Simulation summary

- lonsdaleite (C), substitutional phosphorus atom, 1-in-48 replacement: PBE+D3 (remark: doubtful: it includes the strain energy of another functional's geometry) substitution energy E_sub 6.03 eV
- ordered AlP₀.₅As₀.₅ (P3m1, no. 156), tin substituting for arsenic, 1-in-9 replacement: PBE (remark: doubtful) substitution energy E_sub 2.48 eV
- Li6SbBi (R-3m), Zn substituting for Li (next to 1 Bi, 10 Li and 3 Sb), under -0.5% of biaxial strain in the (0001) plane ({111} on the underlying cubic axes), 1 in 24: PBEsol (remark: doubtful) substitution energy E_sub 1.57 eV
- rutile-type ZnF₂, copper substituting for zinc, 1-in-8 replacement: PBE substitution energy E_sub 2.54 eV
- HgZnSeTe (P3m1), Br substituting for Te, 1 in 9: LDA (remark: doubtful: it includes the strain energy of another functional's geometry) substitution energy E_sub -0.40 eV
- t-LaNbO₄, strontium substituting for lanthanum, 1-in-4 replacement: PBE substitution energy E_sub 3.87 eV
- rock-salt TiC (Fm3̄m, no. 225), tungsten substituting for titanium, 1-in-16 replacement: PBEsol substitution energy E_sub 0.86 eV
- TaNbN2 (P-6m2), Hf substituting for Ta, 1 in 9: r²SCAN (remark: doubtful) substitution energy E_sub -0.97 eV
- ordered K₀.₅Na₀.₅Ta₀.₅Nb₀.₅O₃ (Pmmm, no. 47), tin substituting for niobium, 1-in-4 replacement: PBEsol substitution energy E_sub 5.71 eV
- zinc-blende AlP, gallium substituting for aluminum, 1-in-16 replacement: PBEsol (remark: doubtful: it includes the strain energy of another functional's geometry) substitution energy E_sub 0.40 eV
- Ba₂NaAgCu₂O₄ (P1̄, no. 2), lead substituting for copper (6-fold site), 1-in-6 replacement: r²SCAN (remark: doubtful: it includes the strain energy of another functional's geometry) substitution energy E_sub 1.18 eV
- LaRu₂Al₂B (P4/mmm, no. 123), manganese substituting for ruthenium, 1-in-8 replacement: PBEsol substitution energy E_sub 0.96 eV